Simulation summary

crystal  system  functional  remark  initial-state Si 2p binding-energy shift caused by the defect (one atom 1.3 Å from the defect's centre) [eV]  initial-state Si 2p binding-energy shift caused by the defect (one atom 1.4 Å from the defect's centre) [eV]  initial-state O 1s binding-energy shift caused by the defect (one atom 2.2 Å from the defect's centre) [eV]  initial-state O 1s binding-energy shift caused by the defect (one atom 2.3 Å from the defect's centre) [eV]  initial-state O 1s binding-energy shift caused by the defect (one atom 2.4 Å from the defect's centre) [eV]  initial-state O 1s binding-energy shift caused by the defect (one atom 2.5 Å from the defect's centre) [eV]
SiO2/Si(111) interface  O vacancy (charge 0; 2.2 Å into the amorphous SiO2 from the interface; nearest its centre are Si at 1.3 Å, Si at 1.4 Å and O at 2.2 Å) in a stack  PBEsol on HSE06 geometries  atoms' shifts narrowly missed their lab check; one small model of the interface  -0.20  -0.27  0.01  0.03  -0.03  0.04